First-principles data

WGaB [Cmcm], neutral vacancy on the Ga sublattice, Ga-rich by r2SCAN meta-GGA → defect formation energy 0.07 eV
Sr6Zn3Ga2Ge2Se16 [I2_13] by r2SCAN+rVV10 → volume 26.4 Å³ per atom
SiAs4Se8 [F-43m] by r2SCAN+rVV10 → volume 25.0 Å³ per atom
Mg6B14O26(SO4) [F23] by r2SCAN meta-GGA → net moment 0.00 μB per atom